NbMoW10 (P-1)
functional: HISS
volume: 16 Å³ per atom

CdHg2Zn2Se5 (R3m)
functional: r²SCAN
volume: 27 Å³ per atom

Sr4Te3 (R-3m), at 0.5 GPa
functional: r²SCAN
volume: 41 Å³ per atom

NbBSe (R-3m), +0.75% uniaxial strain parallel to [1-100]
functional: rVV10
volume: 16 Å³ per atom

NbCo (P2/m)
functional: GGA-PBEsol
volume: 14 Å³ per atom

Sn2PtSe5S (Cm)
functional: r2SCAN+rVV10
volume: 25 Å³ per atom

AlNiF6 (R-3)
functional: r²SCAN
remark: doubtful: two programs disagree under PBEsol
volume: 11 Å³ per atom

CsBC (P-6m2)
functional: mBEEF
volume: 15 Å³ per atom

Co2PdPt (P4/mmm)
functional: GGA-PBEsol
volume: 13 Å³ per atom

AgCuZnPbTe4 (I-4)
functional: r2SCAN+rVV10
volume: 31 Å³ per atom

HfTiN2S (I4mm), +0.5% biaxial strain in the (001) plane
functional: AM05
volume: 18 Å³ per atom

ordered Ba0.8Sr0.2Te (I4/mmm)
functional: r²SCAN
volume: 43 Å³ per atom